NaAg2AlF6 (R-3, #148); WC; ΔEf: -2.32 eV atom⁻¹
ordered Ti2.5Hf0.5Sb (P-4m2, #115); HSE06 (remark: doubtful: the average over energy may be far from the value at the Fermi level itself, and can even change the other way); density of states within about 0.2 eV of the Fermi energy: 1.202 states/eV per atom
FrPtH (Cmcm); optB88-vdW; ΔEf: -0.28 eV atom⁻¹
Y2S2Se (Immm); DD-r2SCANH; computed minimum direct band gap: 3.574 eV
TaPdGe2 (P4/nmm), on the lattice of TaCuGe2; r2SCAN; density of states within about 0.2 eV of the Fermi energy: 0.472 states/eV per atom
SrYAgSe3 (Cmcm, #63); HSE06; computed energy gap: 2.21 eV
YRhC2 (Amm2, #38); HSE06 (remark: without LO-TO splitting); maximum zone-center phonon frequency (no LO-TO splitting): 1488 1/cm
SrFe2O6 (P-31m); r2SCAN+SOC (remark: not the ground state); highest spin magnetic moment among all atomic sites: 2.447 Bohr magnetons; largest absolute orbital contribution to an atom's magnetic moment: 0.003 Bohr magnetons
KAg3ZrSe4 (P-43m), +1.6% uniaxial strain along [110]; HISS (remark: without LO-TO splitting); maximum zone-center phonon frequency (no LO-TO splitting): 289 1/cm
Mg2Zn2SeS3 (C2, #5); PET-OMAD-S (machine-learned potential); volume: 21.6 Å^3/atom
Sn3S5Te (Cm, #8), fixed W3S5Te cell; mBEEF; density of states within about 0.2 eV of the Fermi energy: 0.304 states/eV per atom
CoNiCu10 (C2/m, #12); HSE06; net magnetic moment μ: 0.17 μB per atom